Computed values

Task: estimate the WC result for LaSc2RhZn2 in I4mm (remark: doubtful: it includes the strain energy of another functional's geometry).
Answer: energy of mixing from Sc3RhZn2 and La3RhZn2 in the P4/mmm structure 55.46 meV/atom

Q: What does WC give for La2ScRhZn2 in I4/mmm (remark: doubtful: it includes the strain energy of another functional's geometry)?
A: The energy of mixing from Sc3RhZn2 and La3RhZn2 in the P4/mmm structure is 60.47 meV/atom.